Computed values

- HCOO(ads) on CO-precovered Ir(111) with a CO areal density of 3.9 × 10^14 cm⁻², simulation cell of 1.03 nm² in the surface plane: rev-vdW-DF2 (remark: this method missed its lab check on clean surfaces) formation energy referenced to gas-phase H$_{2}$O, CH$_{4}$ and H$_{2}$ 1.24 eV, ΔΔE_ads vs. clean surface (positive = weaker binding) 0.13 eV